DFT results

At the r²SCAN level, PtNi3Se6 (R3) shows a mean density of states in a window of roughly ±0.2 eV centred on E_F of 0.536 states/eV per atom.

According to AM05, tetragonal Au-Pd-In compound Au2PdIn (I4/mmm) has a mean density of states in a window of roughly ±0.2 eV centred on E_F of 0.349 states/eV per atom and an average v_F of 10.22 10⁵ m/s.

At the GGA-PBEsol level, rhombohedral Cu-Pd compound Cu3Pd (R-3m) shows a mean density of states in a window of roughly ±0.2 eV centred on E_F of 0.359 states/eV per atom and an average v_F of 7.927 10⁵ m/s.

According to HSE, trigonal Y3SbTe2 (P-3m1) (on the lattice of In3SbTe2) has a mean density of states in a window of roughly ±0.2 eV centred on E_F of 0.399 states/eV per atom.

At the GGA-PBEsol level, tetragonal lanthanum copper tin germanide LaCu2SnGe (I4mm) shows a mean density of states in a window of roughly ±0.2 eV centred on E_F of 0.307 states/eV per atom, a ħω_p (directional average) of 4.906 eV, an ω_p (basal plane) of 4.804 eV, a c-axis unscreened plasma energy of 5.102 eV, a directionally averaged resistivity–mean free path product of 16.08 10⁻¹⁶ Ω m² and a resistivity–mean free path product in the basal plane of 17.08 10⁻¹⁶ Ω m².

At the GGA-PBEsol level, rhombohedral Mg-Zn-Al compound Mg2Zn3Al (R-3m) (+0.8% biaxial strain in the (0001) plane) shows a mean density of states in a window of roughly ±0.2 eV centred on E_F of 0.325 states/eV per atom, a strain-induced change in total energy of 0.845 meV/atom and a mean in-plane normal stress in the tension-positive convention of 1.015 GPa.

At the GGA-PBEsol level, Cr3W5 (Im-3m) shows a mean density of states in a window of roughly ±0.2 eV centred on E_F of 0.569 states/eV per atom, a Hill-averaged shear modulus G_H of 147.4 GPa, a Young's modulus E in the Hill approximation of 380.8 GPa, an elastic modulus C11 of 533.2 GPa, an elastic modulus C12 of 190.7 GPa and an elastic modulus C44 of 133.3 GPa.

According to HISS, trigonal Mo-Pt-Au compound MoPt2Au2 (P-3m1) (-1% uniaxial strain along [1-100]) has a mean density of states in a window of roughly ±0.2 eV centred on E_F of 0.522 states/eV per atom, a strain-induced change in total energy of 1.518 meV/atom and a uniaxial stress (+ tensile, − compressive) of -2.768 GPa.

According to HSE, Ca2Ir2AlSi (P4mm) has a mean density of states in a window of roughly ±0.2 eV centred on E_F of 0.376 states/eV per atom.

According to GGA-PBEsol, Sc3Ir2In3 (P-62m) (on the lattice of Ti3Ir2In3) has a mean density of states in a window of roughly ±0.2 eV centred on E_F of 0.603 states/eV per atom.

According to HSEsol, orthorhombic zirconium titanium carbide ZrTi3C4 (Pmmm) has a mean density of states in a window of roughly ±0.2 eV centred on E_F of 0.089 states/eV per atom.

At the optPBE-vdW level, TaHfV2N4 (Pmm2) (on the lattice of TaNbV2N4) shows a mean density of states in a window of roughly ±0.2 eV centred on E_F of 0.542 states/eV per atom.

At the BEEF-vdW level, cubic Sc-Cu compound ScCu3 (Fm-3m) shows a mean density of states in a window of roughly ±0.2 eV centred on E_F of 0.693 states/eV per atom and an average v_F of 4.874 10⁵ m/s.

According to optB86b-vdW, cubic Ag-Co-Sn compound AgCo4Sn (F-43m) has a mean density of states in a window of roughly ±0.2 eV centred on E_F of 1.488 states/eV per atom, a spin polarization near the Fermi level of -70.05 % and a maximum local spin moment of 1.481 Bohr magnetons.

According to r²SCAN, In2CoSn (P63/mmc) has a mean density of states in a window of roughly ±0.2 eV centred on E_F of 0.440 states/eV per atom, a spin polarization near the Fermi level of 5.46 % and a maximum local spin moment of 1.343 Bohr magnetons.

At the r²SCAN level, cubic Ba-Ca-Zn-Cd compound BaCaZnCd (F-43m) (on the lattice of BaCaZnIn) shows a mean density of states in a window of roughly ±0.2 eV centred on E_F of 0.801 states/eV per atom, an average v_F of 4.311 10⁵ m/s, a ħω_p (directional average) of 3.866 eV and a directionally averaged resistivity–mean free path product of 17.29 10⁻¹⁶ Ω m².